DFT results

SnGeSi (P3m1), P substituting for Si (site 2 of 4), 1 in 12 by PET-OMat-S (machine-learned potential) → ΔE$_{sub}$ 0.2 eV
orthorhombic Al$_7$Ga (Cmmm), zinc at the gallium position, 1 in every 4 substituted by revPBE+D3(BJ) (remark: doubtful: it includes the strain energy of another functional's geometry) → ΔE$_{sub}$ 0.1 eV
AlGaNP (R3m), Si substituting for P, 1 in 7 by DFT (PBEsol) → ΔE$_{sub}$ 2.2 eV
orthorhombic TiW (Cmmm), hafnium at the titanium position, 1 in every 16 substituted by DFT (PBEsol) → ΔE$_{sub}$ 0.4 eV
trigonal SSe$_3$W$_2$ (P3m1), niobium at the tungsten position (next to 3 S and 3 Se), 1 in every 8 substituted by DFT-LDA (remark: doubtful: it includes the strain energy of another functional's geometry) → ΔE$_{sub}$ -0.9 eV
CaCl2-type CaBr2 (Pnnm), Se substituting for Br, 1 in 16 by PBE+D4 → ΔE$_{sub}$ 2.6 eV
trigonal Al$_2$N$_3$Sc (P$\bar{3}$m1), oxygen at the nitrogen position (next to 1 Al and 4 Sc), 1 in every 18 substituted by SevenNet-l3i5 (machine-learned potential) → ΔE$_{sub}$ -2.7 eV
rhombohedral CGe$_4$Si$_5$ (R3m), bismuth at the silicon position (site 2 of 5), 1 in every 15 substituted by r2SCAN meta-GGA (remark: doubtful: it includes the strain energy of another functional's geometry) → ΔE$_{sub}$ 1.7 eV
rhombohedral Bi$_2$GeTe$_4$ (R$\bar{3}$m), antimony at the germanium position, 1 in every 4 substituted by MACE-MPA-0 (machine-learned potential) (remark: doubtful: it includes the strain energy of another functional's geometry) → ΔE$_{sub}$ 0.2 eV
hexagonal Ga$_3$Nb$_2$Zr$_3$ (P6$_3$/mcm), cadmium at the gallium position, 1 in every 12 substituted by r2SCAN+rVV10 (remark: doubtful: it includes the strain energy of another functional's geometry) → ΔE$_{sub}$ 2.1 eV
rock-salt OZn, sulfur at the oxygen position, 1 in every 16 substituted by SevenNet-0 (machine-learned potential) → ΔE$_{sub}$ 2.4 eV
monoclinic Al$_5$In$_3$Sb$_8$ (Pm), arsenic at the antimony position (site 4 of 8), 1 in every 16 substituted by DFT (PBE) (remark: doubtful) → ΔE$_{sub}$ -0.2 eV